Simulation summary

Q: What does transition-state theory on ωB97M-V//r2SCAN+rVV10 give for tetrakis(dimethylamido)hafnium adsorbed on a full inhibitor layer of benzotriazole (bound by benzotriazole + OH* → C6H4N3* + H2O; 2.1 per nm²) on amorphous SiO<sub>2</sub> surface bearing 4.1 OH groups per nm² (supercell area 1.45 nm², p<sub>gas</sub> = 10 Pa) (remark: not checked against measurements; one patch of a glass that a learned potential made; the slab has a lower form; with estimated vibrations)?
A: The log10(equilibrium coverage) of the molecularly adsorbed species at 250 °C, as a fraction of sites and with reactions neglected is -6.4.